{"compound": "WNbS4", "space_group": "P-6m2", "method": "GGA-PBEsol", "remark": "doubtful: it includes the strain energy of another functional's geometry", "E_f [eV atom⁻¹]": -1.02}
{"compound": "Cs2CdPbBr6", "space_group": "Fm-3m", "system": "under biaxial strain of -2% in the (001) plane", "method": "PBE+D3(BJ)", "volume per atom [A^3/atom]": 36.7}
{"compound": "ordered ZrSeTe0.25S0.75", "system": "sheet", "method": "r2SCAN meta-GGA", "calculated energy band gap [eV]": 0.61}
{"compound": "wurtzite Si0.5Ge0.5", "method": "GGA-PBEsol", "min. optical phonon freq. at Γ (imag. as negative) [cm⁻¹]": 67.73}